Calculated properties

Crystal  Symmetry  Case  Method  Result
orthorhombic AlAs$_3$In$_2$  C222$_1$  -  r2SCAN  formation enthalpy -0.47 eV/atom
tetragonal IrRhTaZn  I$\bar{4}$m2  uniaxial strain ε = +1.5% along [001]  PET-OMat-S (machine-learned potential)  lowest zone-center optical phonon frequency (negative if imaginary) 118.4 cm^-1